Simulation summary

clean (100) surface of TiN, MoO2Cl2 adsorbed on a full inhibitor layer of CF3C2H4SH (bound by CF3C2H4SH → C3H4SF3* + ½ H2; 5.6 per nm²), 1.78 nm² surface unit cell, gas-phase pressure of 10 Pa | transition-state theory on rev-vdW-DF2//r2SCAN+rVV10 (remark: not checked against measurements; its electronic state is in doubt; with estimated vibrations) | log10 of the equilibrium fractional coverage by the intact molecule, ignoring reactions (400 °C): -11.8
clean (110) facet of W, dichlorobis(cyclopentadienyl)hafnium adsorbed on a full inhibitor layer of butanethiol (bound by BuSH → C4H9S* + ½ H2; 6.1 per nm²), 1.48 nm² surface unit cell, gas-phase pressure of 10 Pa | transition-state theory on optB88-vdW//r2SCAN+rVV10 (remark: not checked against measurements; with estimated vibrations) | log10 of the equilibrium fractional coverage by the intact molecule, ignoring reactions (250 °C): -9.7
amorphous HfO2 with 6.7 OH per nm², GeCl4 adsorbed, 1.19 nm² cell, gas at 10 Pa | transition-state theory on r2SCAN+rVV10 (remark: not checked against measurements; one patch of a glass that a learned potential made) | log10 of the equilibrium fractional coverage by the intact molecule, ignoring reactions (250 °C): -1.7